Computed values

orthorhombic zirconium silicate (ZrSiO4) (space group No. 18) was studied in SevenNet-l3i5 (machine-learned potential), where its formation energy equals -2.77 eV/atom. When ZrSiO4 (zircon, I41/amd) is measured, the formation enthalpy is -2033.4 kJ/mol.
Within DFT-LDA, orthorhombic CsCuO (space group No. 63) is found to have a formation energy of -1.17 eV/atom.
Within PBE+U, Mn2NiF6 (space group P42/mnm) is found to have a formation energy of -2.76 eV/atom.
orthorhombic scandium tantalate (ScTaO4) (space group No. 36) was studied in DFT (PBE), where its formation energy equals -3.08 eV/atom.